DFT results

am-InGaZnO4, O atom (bonded to 2 In and 2 Zn; 3.78 Å from the defect) at an O vacancy holding one H (charge +1; as H on metal; the missing O was bonded to 1 In, 1 Ga and 1 Zn; nearest metals Ga at 2.0 Å, In at 2.3 Å, Zn at 2.5 Å, Ga at 2.8 Å and Ga at 3.2 Å); r2SCAN (remark: not checked against measurements; a learned potential made the glass; without the cell's charged background, about 0.2 eV higher per unit of positive charge; with the core hole its sign may differ); initial-state O 1s binding-energy shift (relative to its element's mean in the defect-free film): 0.33 eV; initial-state O 1s binding-energy shift (relative to the same atom without the defect): 0.19 eV
4H-SiC, Cl in an interstitial position (Cl_i); DD-RSH-CAM (remark: a lower state may be missing; a charge may not be stable; this method missed its lab check); transition level above valence band (+1/0): 2.92 eV; transition level below conduction band (+1/0): 0.42 eV; transition level above valence band (0/-1): 3.01 eV; transition level below conduction band (0/-1): 0.32 eV
clean Mo(110) single-crystal surface, ordered monolayer of the thiol C11H24S (R-SH → RS* + ½ H2, R = undecyl), coverage 4.09 molecules nm⁻², 2 per surface cell; rev-vdW-DF2 (remark: not checked against measurements); reaction energy per molecule (from the uncoated surface and the gas, negative if favourable): -3.33 eV; reaction energy per area (from the uncoated surface and the gas, negative if favourable): -13.6 eV/nm²; work function of the uncoated surface: 4.83 eV
the aqueous cleavage of the Si-O bond of Si(OSiH3)(OH)2-OH (a cluster model of SiO2) by H3PO4, 3 further explicit waters, etchant at 1 mol/L, associative path; ωB97M-V/C-PCM//B3LYP-D4 (remark: this method missed its lab check); Gibbs energy barrier at 25 °C (largest rise from the reactants or any minimum reached first): 49.6 kJ/mol; log10 of the Eyring rate per bond in s⁻¹ (25 °C, 1 mol/L of etchant): 4.1
the gas-phase ion-pair formation e⁻ + SiF2(NH2) → SiF(NH2)⁺ + F⁻ + e⁻; CCSD(T)//ωB97X-D3(BJ) (remark: not checked against measurements); thermochemical threshold energy at 0 K: 10.53 eV
gas-phase reaction cyclo[CH2CH2CH2CH2CH2CH2] → cyclo[CH2CH2CH2CH2CHCH] + H2; r2SCAN+rVV10//PBE0-D3(BJ) (remark: not checked against measurements); reaction enthalpy at 298 K: 122.9 kJ/mol
elementary reaction chain-C6* → CCCCC* + C* over Rh(211), chain-C6: a chain of bare carbon atoms; RPBE//rev-vdW-DF2 (remark: not checked against measurements); reaction energy (each species adsorbed separately): -0.28 eV
gaseous Zr(OMe)2, name: dimethoxozirconium; ωB97X-D3(BJ) (remark: a ground state's spin is unsure); Zr-O distance (center to ligand): 1.904 Å; O-Zr-O angle: 129 degrees
sapphire (Al2O3), Si–H defect pair (Si_Al–H_i), charge 0, C1 symmetry, local vibrational mode: the 3rd highest of 3, a bend or wag of H across its bond to Si; PBEsol at r2SCAN's lattice (remark: the structure may be metastable in r2SCAN); harmonic wavenumber: 1137 cm-1
amorphous Si3N4 film surface with NH2 and NH site densities of 4.3 and 4.3 nm⁻², respectively, tetrakis(dimethylamido)molybdenum adsorbed on a full inhibitor layer of acetylacetone (enol) (bound by Hacac + NH2* → C5H7O2* + NH3; 3.4 per nm²), less one molecule per cell,, surface cell area 1.16 nm², p = 10 Pa; transition-state theory on rev-vdW-DF2//r2SCAN+rVV10 (remark: not checked against measurements; one patch of a glass that a learned potential made; the slab has a lower form; with estimated vibrations); log10 of the equilibrium fractional coverage by the intact molecule, ignoring reactions (250 °C): -6.4
zinc-blende AlAs, Cu in an interstitial position (Cu_i), +1 charge state, excluding phonon scattering by free carriers; HSE06 (partly with r2SCAN force constants) + T-matrix and Boltzmann transport (remark: the same calculation in r2SCAN missed its lab check on dopants that give free carriers; the defect's scattering is probably a little low); threshold defect concentration (lowering the lattice thermal conductivity at 300 K by 10%): 2.4e+18 cm⁻³; threshold defect concentration (lowering the lattice thermal conductivity at 300 K by 50%): 3.8e+19 cm⁻³
beta-Ga2O3, vacancy on the O sublattice (VO), 3-fold Ga-coordinated O site, mean distance 1.87 Å, total magnetic moment 1 μB for q = +1 and 0 μB for q = 0, metastable configuration for q = +1; DD-r2SCAN (remark: one charge is never the lowest (negative U); from an extrapolated curve; such barriers missed their lab check, and real ones can be far lower); classical capture barrier from the configuration-coordinate curves (electron capture at charge +1): 0.29 eV
gaseous W(NtBu)2(NMe2), name: bis(tert-butylimido)(dimethylamido)tungsten; binary-encounter-Bethe (BEB) theory on Hartree-Fock orbitals with an ωB97M-V threshold (remark: not checked against measurements; Hartree-Fock's electronic state may differ from DFT's); electron-impact ionization rate coefficient (Maxwellian electrons, kT = 2 eV): 1e-15 m³/s; electron-impact ionization rate coefficient (Maxwellian electrons, kT = 3 eV): 7.3e-15 m³/s; electron-impact ionization rate coefficient (Maxwellian electrons, kT = 5 eV): 4.6e-14 m³/s; electron-impact ionization rate coefficient (Maxwellian electrons, kT = 10 eV): 2.5e-13 m³/s
hexagonal wurtzite Al0.67Sc0.33N(0001) slab between the Ti-terminated (111) surfaces of two TiN electrodes shorted together, 8-cation-layer film, minority cations ordered in zigzag chains, NaCl-type TiN electrodes strained to the film's lattice, monodomain, sharp interfaces; r2SCAN+rVV10 (remark: this method missed its lab check; the electrode is strained by up to 5.6%; includes any change in the interface's bonding); change in the electron barrier on polarization switching (pointing away from the electrode minus toward it): -1.04 eV; change in the electron barrier on polarization switching (pointing away from the electrode minus toward it, scaled to a thick film): -0.96 eV; effective screening length: -0.040 Å
wurtzite Al0.67Sc0.33N with Y on 8.33% of the cation sites, (0001) film at -3% biaxial strain, one quasi-random Al28Sc16Y4N48 cell, single domain; r2SCAN (remark: not checked against measurements); piezoelectric constant e33: 1.66 C/m²; piezoelectric constant e31: -0.69 C/m²; piezoelectric constant e15: -0.52 C/m²; piezoelectric constant e31,f of a clamped film: -1.51 C/m²
gaseous Y(vinyl)Cl2, name: dichloro(vinyl)yttrium; binary-encounter-Bethe (BEB) theory on Hartree-Fock orbitals with an ωB97M-V threshold (remark: not checked against measurements; Hartree-Fock's electronic state may differ from DFT's); electron-impact ionization rate coefficient (Maxwellian electrons, kT = 2 eV): 3.5e-16 m³/s; electron-impact ionization rate coefficient (Maxwellian electrons, kT = 3 eV): 3.2e-15 m³/s; electron-impact ionization rate coefficient (Maxwellian electrons, kT = 5 eV): 2.1e-14 m³/s; electron-impact ionization rate coefficient (Maxwellian electrons, kT = 10 eV): 1.1e-13 m³/s